With HSEsol, we obtain for Sc16PoTe8S15 [No. 35] an E_f of -1.86 eV per atom.
With hybrid DFT (HSE06), we obtain for ZnLi4TeO6 [No. 12] an E_f of -1.74 eV per atom.
With DFT (r2SCAN), we obtain for Sc3CuZn2N [P4/nmm] an E_f of -0.76 eV per atom.
With r²SCAN+rVV10, we obtain for alpha-cristobalite SiO2 [No. 92] an E_f of -3.04 eV per atom. As measured, it has a formation enthalpy of -909 kJ/mol (α-cristobalite, 298 K).
Calculations on Pd4LaRa3 [No. 11] with DFT (r2SCAN) yield an E_f of -0.56 eV per atom.
Calculations on Bi3CrGeVO12 [No. 11] with DFT (r2SCAN) yield an E_f of -1.78 eV per atom.
Calculations on AlGeAsO6 [No. 102] with DFT (r2SCAN) yield an E_f of -2.05 eV per atom.
Calculations on Mg9CaSi10As20 [No. 82] with DFT (r2SCAN) yield an E_f of -0.43 eV per atom.
With DFT (r2SCAN), we obtain for MgIr5Ag2 [P2/m] an E_f of 0.02 eV per atom.
Calculations on Ti3HfTl8O20 [No. 6] with hybrid DFT (HSE06) yield an E_f of -1.59 eV per atom.
With DFT (r2SCAN), we obtain for GaNaTe2 [No. 122] an E_f of -0.72 eV per atom.
With DFT (r2SCAN), we obtain for UN2 [Fm-3m] an E_f of -1.56 eV per atom.
With DFT (r2SCAN), we obtain for Na3SbO [No. 1] an E_f of -1.05 eV per atom.
Calculations on InCd2Mg5TlSe8 [No. 10] with DFT (r2SCAN) yield an E_f of -1.10 eV per atom.
Calculations on ZnCo [No. 141] with DFT (r2SCAN) yield an E_f of 0.05 eV per atom.
Calculations on cubic perovskite MgCsCl3 with r²SCAN+rVV10 yield an E_f of -2.33 eV per atom.